{"compound": "C14 Mg2Y", "method": "DFT-r2SCAN", "Y-4d N(EF) per eV per Y atom": 1.76}